{"formula": "MnFeCo3PtNi2", "sg": "#10", "xc": "PBEsol", "remark": "doubtful: it relaxed to a cell whose proportions differ from the given one's by over 8%", "energy of mixing from Fe2Co3PtNi2 and Mn2Co3PtNi2 in the Cmmm structure [meV/atom]": 5.195, "Poisson's ratio (Hill average)": 0.281, "longitudinal speed of sound in a polycrystal [km/s]": 5.468, "transverse speed of sound in a polycrystal [km/s]": 3.018, "elastic Debye temperature [K]": 445.5}